Calculated properties

MACE-MPA-0+D3(BJ) (machine-learned potential) gives MgCs<sub>2</sub>S<sub>2</sub>O<sub>6</sub> (space group R-3m) an average volume per atom of 16.8 Å3/atom.
GGA-PBEsol gives ordered Hg<sub>0.5</sub>Zn<sub>0.5</sub>O (space group P3m1) an average volume per atom of 14.1 Å3/atom.